DFT results

Formula  Space group  Method  B0 [GPa]
Hg5S3SeTe  R3m  Stillinger-Weber (force field)  58
Al2Ga3N6Tl  No. 156  DFT (PBEsol)  173
AlBi4In3  No. 215  PET-OMat-S+D3(BJ) (machine-learned potential)  35
Cd2Ru  No. 123  DFT (PBEsol)  104
Cd2Mg3ZnO6  P1  hybrid DFT (HSE06)  121
Cs2Rb2AuIBr2  Cmmm  DFT (PBEsol)  11
Ba2O6TaTi  No. 225  DFT (PBEsol)  181
InMgNiPd  No. 216  DFT (PBEsol)  123
AlAsBiIn  No. 25  DFT (LDA)  52
MgTiRhGa  F-43m  PET-OMat-S+D3(BJ) (machine-learned potential)  141
AlAs8Ga3In4  No. 115  PET-OMat-S (machine-learned potential)  53
In4S4SeTe  No. 12  PET-MAD-S 1.6 (machine-learned potential)  48
RbTlO  R3m  HSE12s+SOC  29
MoTa2W3  No. 38  PET-MAD-S 1.6 (machine-learned potential)  197
Ca4S2SeTe  No. 47  DFT (PBEsol)  52
BaKP  No. 216  PBEsol+D3(BJ)  29
As2Ga4PSb  No. 111  GFN1-xTB (tight binding)  60
CuIn2IrMg4  No. 187  DFT (PBEsol)  76
La2O  No. 186  hybrid DFT (HSE06)  52
Ca2Cl2S  No. 164  PET-OMAD-S+D3(BJ) (machine-learned potential)  31
Br2Ca3ClSb  No. 123  MACE-MPA-0 (machine-learned potential)  33
Ba3BeN2O  No. 123  SevenNet-0 (machine-learned potential)  64
BaCoLaSe4  No. 107  hybrid DFT (HSE06)  51
GeN2Ti3  No. 194  DFT (PBEsol)  211
GaGeTa2  No. 160  PET-OMAD-S (machine-learned potential)  171
Ti2VPt  P4/mmm  MACE-MPA-0 (machine-learned potential)  147
CsNbO3  No. 99  DFT (PBEsol)  69
Ca6S5Se  No. 189  DFT (LDA)  67
HgNa2SSe3Si  No. 8  DFT (PBEsol)  29
Ca2IO6Tl  No. 146  MACE-MPA-0 (machine-learned potential)  80
MgScZr  P3m1  hybrid DFT (HSE06)  59
TaTi2W5  No. 12  EAM (force field)  222